{"formula": "NbMo2ReS8", "sg": "Pmm2", "case": "I substituting for S (next to 1 Mo and 2 Nb), 1 in 16", "xc": "PET-MAD-S 1.6 (machine-learned potential)", "remark": "doubtful: it includes the strain energy of another functional's geometry", "energy of substitution [eV]": 1.1}
{"formula": "orthorhombic Nb5Si3", "sg": "#69", "case": "Y_Nb defect (site 3 of 3), 1-in-20 replacement", "xc": "DFT (LDA)", "remark": "doubtful: it includes the strain energy of another functional's geometry", "energy of substitution [eV]": 0.7}
{"formula": "6H-perovskite Ru2Ba3NaO9", "case": "Mn_Ru defect, 1-in-4 replacement", "xc": "DFT-PBEsol", "remark": "not the ground state", "energy of substitution [eV]": -2.1}
{"formula": "trigonal Ag3NaK2C6N6", "sg": "#162", "case": "Si_C defect, 1-in-12 replacement", "xc": "r2SCAN+rVV10", "remark": "doubtful: the cell isn't fully relaxed", "energy of substitution [eV]": 1.6}